First-principles data

SnCeK2Te4 [P2/m, No. 10] by r2SCAN+rVV10 => sizes of spin moments (with spin-orbit coupling, Ce) 0.74 μB, net spin moment (with spin-orbit coupling) 0.47 μB per formula unit
C7H7BrN2S [P-1] by DFT-HSE06 => calculated least direct gap 4.39 eV, calculated band gap with spin-orbit coupling 4.32 eV
Li3SbSe4 [I-42m] by r2SCAN+rVV10 => electrons per atom (filled shells, Sb 5s) 1.4, band centre from the valence band top (filled shells, Sb 5s) -9.85 eV, electrons per atom (filled shells, Sb 5p) 2.6, electrons per atom (filled shells, Se 4p) 4.8, band centre from the valence band top (filled shells, Se 4p) -1.41 eV
BaHfB2O6 [R-3, No. 148] by r2SCAN shifted to the HSE06 gap => onset of direct absorption at 1 per μm 7.16 eV, calculated onset above band gap 0.54 eV, onset of direct absorption at 10 per μm 7.36 eV, direct absorption at 589 nm 0.00 per μm, efficiency of an ideal solar cell 0.5 μm thick by direct absorption 0.0 %